Simulation summary

## rocksalt MgO, N<sub>O</sub>, charge +2, spin 1/2, about C2v symmetry, nucleus: Mg with 6 O at 2.04 to 2.29 Å, 3.06 Å from the atom with the most spin, mean of 2 alike
PBEsol on HSE06 geometries results
remark: this charge is never the stable one; the isotropic part lacks core polarization
²⁵Mg Fermi contact term a<sub>iso</sub>: -1.96 MHz
dipolar hyperfine constant b(²⁵Mg) with A∥ = a + 2b: -0.34 MHz